Simulation summary

With HSE06 ΔSCF on r2SCAN+rVV10 geometries, we obtain for a surface Al atom (bonded to 3 O, and to F of the adsorbate; 0.3 Å above the adsorbate-free surface's top heavy atom; Al-O 1.68 to 1.78 Å, Al-adsorbate F 1.89 Å) beside intact adsorbed SF4 on bare α-Al2O3(0001) (coverage 0.73 per nm²) (remark: its lab check passed, but had no case like this; partly dissociated, with a bond stretched by over 18%; at best metastable, as a reacted form is lower) an EB(Al 2p3/2) − EB(substrate Al 2p3/2) of 0.85 eV.